First-principles data

r²SCAN + spin-orbit coupling gives mobile holes (h⁺) in monoclinic ordered AgGaSe$_{1.5}$S$_{0.5}$ (space group C2, monoclinic) (remark: The undoped crystal's own electrons and holes change the coefficient by 10 μV/K or more up to 10¹⁸ per cm³ at 900 K, and the second set's often at heavier doping and lower temperature too. Those values hang on the gap, and on giving electrons and holes the same relaxation time. r2SCAN usually makes a gap too narrow. HSE06 gives these bands a gap of 1.61 eV) a Seebeck coefficient at 900 K and a carrier concentration of 1e+18 cm⁻³ of 686 uV/K, a Seebeck coefficient at 900 K and a carrier concentration of 1e+19 cm⁻³ of 528 uV/K, a Seebeck coefficient at 900 K and a carrier concentration of 1e+20 cm⁻³ of 335 uV/K and a Seebeck coefficient at 900 K and a carrier concentration of 1e+21 cm⁻³ of 164 uV/K.

HSE06 + spin-orbit coupling gives electrons in CaGaSn (space group P63/mmc) a Seebeck coefficient at 900 K and a carrier concentration of 1e+18 cm⁻³ of -34 uV/K, a Seebeck coefficient at 900 K and a carrier concentration of 1e+19 cm⁻³ of -34 uV/K, a Seebeck coefficient at 900 K and a carrier concentration of 1e+20 cm⁻³ of -38 uV/K and a Seebeck coefficient at 900 K and a carrier concentration of 1e+21 cm⁻³ of -51 uV/K.

HSE06 + spin-orbit coupling predicts that n-type conduction in monoclinic YBiSe$_{3}$ (space group P2$_{1}$/m, monoclinic) has a Seebeck coefficient at 900 K and a carrier concentration of 1e+18 cm⁻³ of -563 uV/K, a Seebeck coefficient at 900 K and a carrier concentration of 1e+19 cm⁻³ of -386 uV/K, a Seebeck coefficient at 900 K and a carrier concentration of 1e+20 cm⁻³ of -201 uV/K and a Seebeck coefficient at 900 K and a carrier concentration of 1e+21 cm⁻³ of -54 uV/K.

r²SCAN + spin-orbit coupling predicts that mobile holes (h⁺) in triclinic C$_{7}$H$_{9}$N$_{2}$NaO$_{6}$ (space group P-1, triclinic) (remark: The undoped crystal's own electrons and holes change the coefficient by 10 μV/K or more up to 10¹⁸ per cm³ at 900 K, and the second set's often at heavier doping and lower temperature too. Those values hang on the gap, and on giving electrons and holes the same relaxation time. r2SCAN usually makes a gap too narrow. HSE06 gives these bands a gap of 2.17 eV; The holes are so heavy that they may hop rather than move in bands, which the calculation assumes) has a Seebeck coefficient at 900 K and a carrier concentration of 1e+18 cm⁻³ of 745 uV/K, a Seebeck coefficient at 900 K and a carrier concentration of 1e+19 cm⁻³ of 561 uV/K, a Seebeck coefficient at 900 K and a carrier concentration of 1e+20 cm⁻³ of 362 uV/K and a Seebeck coefficient at 900 K and a carrier concentration of 1e+21 cm⁻³ of 154 uV/K.

r²SCAN + spin-orbit coupling gives mobile holes (h⁺) in orthorhombic BaSbO(BO$_{3}$) (space group Pnma, orthorhombic) a Seebeck coefficient at 900 K and a carrier concentration of 1e+18 cm⁻³ of 807 uV/K, a Seebeck coefficient at 900 K and a carrier concentration of 1e+19 cm⁻³ of 609 uV/K, a Seebeck coefficient at 900 K and a carrier concentration of 1e+20 cm⁻³ of 410 uV/K and a Seebeck coefficient at 900 K and a carrier concentration of 1e+21 cm⁻³ of 208 uV/K.

r²SCAN + spin-orbit coupling gives mobile holes (h⁺) in trigonal LaMgAuP$_{2}$ (space group P3m1, trigonal) (remark: The undoped crystal's own electrons and holes change the coefficient by 10 μV/K or more up to 10¹⁸ per cm³ at 600 K and up to 10¹⁹ at 900 K, and the second set's often at heavier doping and lower temperature too. Those values hang on the gap, and on giving electrons and holes the same relaxation time. r2SCAN usually makes a gap too narrow. HSE06 gives these bands a gap of 0.81 eV) a Seebeck coefficient at 900 K and a carrier concentration of 1e+18 cm⁻³ of 61 uV/K, a Seebeck coefficient at 900 K and a carrier concentration of 1e+19 cm⁻³ of 303 uV/K, a Seebeck coefficient at 900 K and a carrier concentration of 1e+20 cm⁻³ of 220 uV/K and a Seebeck coefficient at 900 K and a carrier concentration of 1e+21 cm⁻³ of 81 uV/K.

r²SCAN + spin-orbit coupling gives mobile holes (h⁺) in anti-Ruddlesden–Popper Ca$_{4}$Bi$_{2}$O (remark: The undoped crystal's own electrons and holes change the coefficient by 10 μV/K or more up to 10¹⁸ per cm³ at 900 K, and the second set's often at heavier doping and lower temperature too. Those values hang on the gap, and on giving electrons and holes the same relaxation time. r2SCAN usually makes a gap too narrow. HSE06 gives these bands a gap of 0.87 eV) a Seebeck coefficient at 900 K and a carrier concentration of 1e+18 cm⁻³ of 345 uV/K, a Seebeck coefficient at 900 K and a carrier concentration of 1e+19 cm⁻³ of 339 uV/K and a Seebeck coefficient at 900 K and a carrier concentration of 1e+20 cm⁻³ of 163 uV/K.

HSE06 + spin-orbit coupling gives n-type conduction in monoclinic BaZrGe$_{2}$O$_{7}$ (space group C2, monoclinic) a Seebeck coefficient at 900 K and a carrier concentration of 1e+18 cm⁻³ of -551 uV/K, a Seebeck coefficient at 900 K and a carrier concentration of 1e+19 cm⁻³ of -354 uV/K, a Seebeck coefficient at 900 K and a carrier concentration of 1e+20 cm⁻³ of -173 uV/K and a Seebeck coefficient at 900 K and a carrier concentration of 1e+21 cm⁻³ of -71 uV/K.

HSE06 + spin-orbit coupling predicts that n-type conduction in tetragonal AgO has a Seebeck coefficient at 900 K and a carrier concentration of 1e+18 cm⁻³ of -228 uV/K, a Seebeck coefficient at 900 K and a carrier concentration of 1e+19 cm⁻³ of -487 uV/K, a Seebeck coefficient at 900 K and a carrier concentration of 1e+20 cm⁻³ of -329 uV/K and a Seebeck coefficient at 900 K and a carrier concentration of 1e+21 cm⁻³ of -138 uV/K.

HSE06 + spin-orbit coupling predicts that electrons in K(HF)(H2PO4) (space group P21/c) has a Seebeck coefficient at 900 K and a carrier concentration of 1e+18 cm⁻³ of -554 uV/K, a Seebeck coefficient at 900 K and a carrier concentration of 1e+19 cm⁻³ of -357 uV/K and a Seebeck coefficient at 900 K and a carrier concentration of 1e+20 cm⁻³ of -172 uV/K.

r²SCAN + spin-orbit coupling gives n-type conduction in tetragonal Ag$_{2}$CdI$_{4}$ (space group I-42m, tetragonal) a Seebeck coefficient at 900 K and a carrier concentration of 1e+18 cm⁻³ of -474 uV/K, a Seebeck coefficient at 900 K and a carrier concentration of 1e+19 cm⁻³ of -280 uV/K and a Seebeck coefficient at 900 K and a carrier concentration of 1e+20 cm⁻³ of -116 uV/K.

r²SCAN + spin-orbit coupling gives n-type conduction in rhombohedral Bi$_{3}$O$_{4}$F (space group R-3m, rhombohedral) a Seebeck coefficient at 900 K and a carrier concentration of 1e+18 cm⁻³ of -773 uV/K, a Seebeck coefficient at 900 K and a carrier concentration of 1e+19 cm⁻³ of -574 uV/K, a Seebeck coefficient at 900 K and a carrier concentration of 1e+20 cm⁻³ of -376 uV/K and a Seebeck coefficient at 900 K and a carrier concentration of 1e+21 cm⁻³ of -180 uV/K.

r²SCAN + spin-orbit coupling gives mobile holes (h⁺) in monoclinic LiCaAlN$_{2}$ (space group P2$_{1}$/c, monoclinic) a Seebeck coefficient at 900 K and a carrier concentration of 1e+18 cm⁻³ of 825 uV/K, a Seebeck coefficient at 900 K and a carrier concentration of 1e+19 cm⁻³ of 627 uV/K, a Seebeck coefficient at 900 K and a carrier concentration of 1e+20 cm⁻³ of 429 uV/K and a Seebeck coefficient at 900 K and a carrier concentration of 1e+21 cm⁻³ of 235 uV/K.

r²SCAN + spin-orbit coupling predicts that n-type conduction in triclinic TeS (space group P1, triclinic) (remark: The undoped crystal's own electrons and holes change the coefficient by 10 μV/K or more up to 10¹⁸ per cm³ at 900 K, and the second set's often at heavier doping and lower temperature too. Those values hang on the gap, and on giving electrons and holes the same relaxation time. r2SCAN usually makes a gap too narrow. HSE06 gives these bands a gap of 1.33 eV) has a Seebeck coefficient at 900 K and a carrier concentration of 1e+18 cm⁻³ of -330 uV/K, a Seebeck coefficient at 900 K and a carrier concentration of 1e+19 cm⁻³ of -434 uV/K, a Seebeck coefficient at 900 K and a carrier concentration of 1e+20 cm⁻³ of -256 uV/K and a Seebeck coefficient at 900 K and a carrier concentration of 1e+21 cm⁻³ of -136 uV/K.

r²SCAN + spin-orbit coupling predicts that mobile holes (h⁺) in monoclinic BaPd$_{2}$S$_{4}$ (space group P2$_{1}$/m, monoclinic) (remark: The undoped crystal's own electrons and holes change the coefficient by 10 μV/K or more up to 10¹⁸ per cm³ at 900 K, and the second set's often at heavier doping and lower temperature too. Those values hang on the gap, and on giving electrons and holes the same relaxation time. r2SCAN usually makes a gap too narrow. HSE06 gives these bands a gap of 1.78 eV) has a Seebeck coefficient at 900 K and a carrier concentration of 1e+18 cm⁻³ of 289 uV/K, a Seebeck coefficient at 900 K and a carrier concentration of 1e+19 cm⁻³ of 573 uV/K, a Seebeck coefficient at 900 K and a carrier concentration of 1e+20 cm⁻³ of 384 uV/K and a Seebeck coefficient at 900 K and a carrier concentration of 1e+21 cm⁻³ of 190 uV/K.

r²SCAN + spin-orbit coupling predicts that mobile holes (h⁺) in cubic Pb$_{7}$SnTe$_{8}$ (space group Fm-3m, cubic) (remark: The undoped crystal's own electrons and holes change the coefficient by 10 μV/K or more up to 10¹⁹ per cm³ at 300 K, up to 10¹⁹ at 600 K and up to 10²⁰ at 900 K, and the second set's often at heavier doping and lower temperature too. Those values, of which some even have their sign reversed, hang on the overlap, and on giving electrons and holes the same relaxation time. r2SCAN can close a real gap. HSE06 gives these bands no gap) has a Seebeck coefficient at 900 K and a carrier concentration of 1e+18 cm⁻³ of -29 uV/K, a Seebeck coefficient at 900 K and a carrier concentration of 1e+19 cm⁻³ of 15 uV/K, a Seebeck coefficient at 900 K and a carrier concentration of 1e+20 cm⁻³ of 210 uV/K and a Seebeck coefficient at 900 K and a carrier concentration of 1e+21 cm⁻³ of 106 uV/K.

HSE06 + spin-orbit coupling gives n-type conduction in rhombohedral RbSn$_{2}$(PO$_{4}$)$_{3}$ (space group R-3, rhombohedral) a Seebeck coefficient at 900 K and a carrier concentration of 1e+18 cm⁻³ of -551 uV/K, a Seebeck coefficient at 900 K and a carrier concentration of 1e+19 cm⁻³ of -354 uV/K and a Seebeck coefficient at 900 K and a carrier concentration of 1e+20 cm⁻³ of -170 uV/K.

r²SCAN + spin-orbit coupling predicts that n-type conduction in tetragonal CdSnSb$_{2}$ (space group I-42d, tetragonal) (remark: The undoped crystal's own electrons and holes change the coefficient by 10 μV/K or more up to 10¹⁸ per cm³ at 300 K, up to 10¹⁹ at 600 K and up to 10¹⁹ at 900 K, and the second set's often at heavier doping and lower temperature too. Those values hang on the gap, and on giving electrons and holes the same relaxation time. r2SCAN usually makes a gap too narrow) has a Seebeck coefficient at 900 K and a carrier concentration of 1e+18 cm⁻³ of -122 uV/K, a Seebeck coefficient at 900 K and a carrier concentration of 1e+19 cm⁻³ of -180 uV/K and a Seebeck coefficient at 900 K and a carrier concentration of 1e+20 cm⁻³ of -187 uV/K.

HSE06 + spin-orbit coupling predicts that holes in beta-V2O5 (space group P21/m) has a Seebeck coefficient at 900 K and a carrier concentration of 1e+18 cm⁻³ of 854 uV/K, a Seebeck coefficient at 900 K and a carrier concentration of 1e+19 cm⁻³ of 656 uV/K, a Seebeck coefficient at 900 K and a carrier concentration of 1e+20 cm⁻³ of 458 uV/K and a Seebeck coefficient at 900 K and a carrier concentration of 1e+21 cm⁻³ of 262 uV/K.

HSE06 + spin-orbit coupling gives electrons in Mg2CdO3 (space group P-3m1) a Seebeck coefficient at 900 K and a carrier concentration of 1e+18 cm⁻³ of -495 uV/K, a Seebeck coefficient at 900 K and a carrier concentration of 1e+19 cm⁻³ of -299 uV/K and a Seebeck coefficient at 900 K and a carrier concentration of 1e+20 cm⁻³ of -126 uV/K.

r²SCAN + spin-orbit coupling gives mobile holes (h⁺) in orthorhombic La$_{2}$ZnSnS$_{5}$ (space group Cmc2$_{1}$, orthorhombic) (remark: The undoped crystal's own electrons and holes change the coefficient by 10 μV/K or more up to 10¹⁹ per cm³ at 900 K, and the second set's often at heavier doping and lower temperature too. Those values hang on the gap, and on giving electrons and holes the same relaxation time. r2SCAN usually makes a gap too narrow. HSE06 gives these bands a gap of 1.09 eV) a Seebeck coefficient at 900 K and a carrier concentration of 1e+18 cm⁻³ of 111 uV/K, a Seebeck coefficient at 900 K and a carrier concentration of 1e+19 cm⁻³ of 472 uV/K, a Seebeck coefficient at 900 K and a carrier concentration of 1e+20 cm⁻³ of 316 uV/K and a Seebeck coefficient at 900 K and a carrier concentration of 1e+21 cm⁻³ of 134 uV/K.

HSE06 + spin-orbit coupling predicts that holes in Rb3SiF7 (space group P4/mbm) (remark: The holes are so heavy that they may hop rather than move in bands, which the calculation assumes) has a Seebeck coefficient at 900 K and a carrier concentration of 1e+18 cm⁻³ of 884 uV/K, a Seebeck coefficient at 900 K and a carrier concentration of 1e+19 cm⁻³ of 686 uV/K, a Seebeck coefficient at 900 K and a carrier concentration of 1e+20 cm⁻³ of 487 uV/K and a Seebeck coefficient at 900 K and a carrier concentration of 1e+21 cm⁻³ of 286 uV/K.

r²SCAN + spin-orbit coupling gives mobile holes (h⁺) in langasite-type Ba$_{3}$Ga$_{2}$Ge$_{4}$O$_{14}$ (remark: The holes are so heavy that they may hop rather than move in bands, which the calculation assumes) a Seebeck coefficient at 900 K and a carrier concentration of 1e+18 cm⁻³ of 832 uV/K, a Seebeck coefficient at 900 K and a carrier concentration of 1e+19 cm⁻³ of 633 uV/K, a Seebeck coefficient at 900 K and a carrier concentration of 1e+20 cm⁻³ of 435 uV/K and a Seebeck coefficient at 900 K and a carrier concentration of 1e+21 cm⁻³ of 234 uV/K.

HSE06 + spin-orbit coupling gives mobile holes (h⁺) in triclinic SrS$_{2}$O$_{7}$ (space group P-1, triclinic) (remark: The holes are so heavy that they may hop rather than move in bands, which the calculation assumes) a Seebeck coefficient at 900 K and a carrier concentration of 1e+18 cm⁻³ of 851 uV/K, a Seebeck coefficient at 900 K and a carrier concentration of 1e+19 cm⁻³ of 652 uV/K, a Seebeck coefficient at 900 K and a carrier concentration of 1e+20 cm⁻³ of 454 uV/K and a Seebeck coefficient at 900 K and a carrier concentration of 1e+21 cm⁻³ of 254 uV/K.